Simulation summary

At the LAK on r²SCAN geometries level, cubic BN (F-43m) containing 2.7×10²¹ cm⁻³ substitutional Ge on N sites (3.12% site fraction) (ordered doping, neutral 3m-symmetry centers, lattice parameters constrained to undoped r2SCAN values, excluding spin-orbit coupling) (remark: not checked against measurements; another form is close in energy, and other methods may prefer it) shows a calculated mean energy of the lowest minority-spin Ge p level in the gap (above the valence band edge) of 2.10 eV, a calculated bottom of the lowest minority-spin Ge p level in the gap (above the valence band edge) of 1.86 eV, a calculated top of the lowest minority-spin Ge p level in the gap (above the valence band edge) of 2.34 eV, a filling of the lowest minority-spin Ge p level in the gap of 100 % and a share on Ge of the lowest minority-spin Ge p level in the gap of 35 %.